MgHgSeS (R3m) was studied in DFT-HSE06, where its theoretical band gap E_g equals 1.2 eV.